BiSb₃Se₄Te₂ (Pm, No. 6), two-dimensional structure, 1L nanosheet by HSE06@PBE -> ionization potential (IP) 5.77 eV
3C-SiC (110) surface (F4̄3m, No. 216), H-terminated 10.8 Å slab by HSE06@PBE -> electron affinity 2.90 eV
InAlN₂ (110) surface (I4̄2d, No. 122), 9.9 Å thin film by DFT-HSE06 -> calculated band gap 2.23 eV; vs lab value: Al0.5In0.5N (alloy, wurtzite, P63mc): optical gap = 2.56 eV (film, sputtered on sapphire, degenerate n-type 10^20-10^21 cm-3, Burstein-Moss shifted)
Cu₂InAl₃ (110) surface (Fmm2, No. 42), 6.5 Å thin film by DFT-PBE (remark: doubtful) -> DOS within ~0.2 eV of EF 0.288 states/eV per atom
C11b NbSi₂ (I4/mmm, No. 139), neutral silicon vacancy defect, Si-rich case, periodic cell with 27 atoms by DFT-PBE (remark: doubtful: it includes the strain energy of another functional's geometry) -> formation enthalpy 2.65 eV
Hf₃TiC₄ (112̄0) surface (R3̄m, No. 166), 4.8 Å thin film by DFT-PBE (remark: doubtful: it includes the strain energy of another functional's geometry) -> surface energy 3.69 J m-2
Ta₂O₅ (110) surface (Cmmm, No. 65), 3.7 Å thin film by DFT-PBE -> electron affinity 3.88 eV; vs lab value: Ta2O5 (phase not stated): electron affinity = 3.3 eV
W2CoIr3 (R-3m) by DFT-PBEsol (remark: not the ground state; doubtful: the cell and its end members may not have kept one structure) -> enthalpy of mixing ΔH_mix from the Fd3̄m end members WCo₂ and WIr₂ -94.00 meV per atom
Ca₃SnSe₄ (Pmmm, No. 47), neutral interstitial fluorine, 32-atom supercell, referenced to the pure elements by DFT-PBEsol -> formation enthalpy -2.98 eV
PdNiGeSi (Pmn2₁, No. 31) by DFT-PBE -> cell length a 3.360 Å, cell length b 5.711 Å, c-axis lattice parameter 6.032 Å, ρ 7.628 g/cc, mean nearest-neighbour distance 2.407 Å, shortest interatomic distance 2.358 Å
TiMo (010) surface (Cmmm, No. 65), 7.0 Å thin film by DFT-PBE -> mean nearest-neighbour distance 2.677 Å, slab thickness between the outermost nuclei 4.668 Å, shortest interatomic distance 2.674 Å
geikielite (MgTiO3) (R-3), (0001) surface, 4.6 Å film by PBE+U -> calculated Eg^dir 3.724 eV; vs lab value: bulk MgTiO3 (R-3): band gap = 3.7 eV (298 K)
PtAl (110) surface (P4/mmm, No. 123), 9.1 Å thin film by DFT-PBEsol -> DOS within ~0.2 eV of EF 0.321 states/eV per atom
Ga₂Al₂GeO₈ (C2/m, No. 12), neutral gallium vacancy defect, supercell size: 26 atoms by DFT-PBEsol -> net μ_spin per cell 3 Bohr magnetons, maximum site-projected spin moment 0.558 Bohr magnetons
In₂O₃ (100) surface (C2/m, No. 12), 12.9 Å thin film by DFT (LDA) -> electron affinity 6.03 eV; vs lab value: In2O3 (Ia-3): electron affinity = 4.5 eV
Si5C3, sheet by LDA (VWN) -> calculated band gap 1.28 eV
SrSnP (P4/nmm, No. 129) by DFT-r2SCAN -> DOS within ~0.2 eV of EF 0.254 states/eV per atom
CuCrS2 (R3m), neutral S-on-Cu antisite, under +3% of biaxial strain in the (0001) plane, 28-atom cell by DFT-r2SCAN -> net μ_spin per cell 20 Bohr magnetons, maximum site-projected spin moment 3.050 Bohr magnetons
δ-WN (112̄0) surface, 8.6 Å thin film by DFT-PBE -> DOS within ~0.2 eV of EF 0.519 states/eV per atom
MoGeSi (110) surface (I4mm, No. 107), 7.0 Å thin film by DFT-PBE -> WF 4.22 eV
LiBaPdH₃ (P6₃/mmc, No. 194) by DFT-PBE -> C33 101.5 GPa, C44 8.25 GPa, highest Γ-point phonon frequency of the simulation cell 1398 1/cm, νH 0.313, isotropic aggregate VP 3.607 km s⁻¹, speed of sound (shear waves, polycrystal) 1.883 km s⁻¹
HfSSe (P3m1, No. 156), two-dimensional structure, number of layers: 5 by DFT-PBE (remark: doubtful) -> ionization potential (IP) 6.01 eV
YInSSe2 (R3m), sheet, 3 layers by PBE+D3(BJ) -> cleavage energy Ecl 0.39 J m-2
HfZrSn₂S₈ (C222, No. 21) by PET-OMat-S (machine-learned potential) -> cell volume per atom 26.3 A^3/atom
In, (001) film, about 11 Å thick, with Sn for the outermost In by DFT-PBEsol (remark: doubtful: the k-mesh, or the interpolation on it, may be too coarse) -> DOS within ~0.2 eV of EF 0.495 states/eV per atom
In₃GaSe₂TeS (P31m, No. 157) by PBE+D3 -> conduction-band effective mass 0.09 m₀
Ti₃WSi₈ (Pm, No. 6), aluminum atom occupying a silicon lattice site (next to 4 Si and 4 Ti), site fraction 1/32 by DFT-r2SCAN -> DOS within ~0.4 eV of EF 0.367 states/eV per atom
TiSi₂O₆ (C222, No. 21), antimony atom occupying a silicon lattice site, with 25% antimony by DFT-PBE (remark: doubtful) -> net μ_spin per cell 1 Bohr magnetons
BaNiS₂ (P4/nmm, No. 129) by WC -> DOS within ~0.4 eV of EF 0.565 states/eV per atom
B11 TiCu (100) surface, 4.7 Å thin film by DFT-PBEsol (remark: doubtful: it includes the strain energy of another functional's geometry) -> surface energy 2.26 J m-2
Cd2SSe (R3m) by DFT-PBE -> cell length a 4.287 Å, c-axis lattice parameter 21.04 Å
PdNiSi₂ (001) surface (P2₁, No. 4), 9.3 Å thin film by PET-OMat-S (machine-learned potential) -> surface energy 0.58 J m-2